Calculated properties

1. Si2H6 on an otherwise clean Cu(111) surface, not dissociated, surface concentration 1.14E14 cm-2: rev-vdW-DF2 (remark: partly dissociated, with a bond stretched by over 18%; at best metastable, as a reacted form is lower in r2SCAN+rVV10) min. d(Si–Cu), adsorbate Si to surface Cu 2.37 Å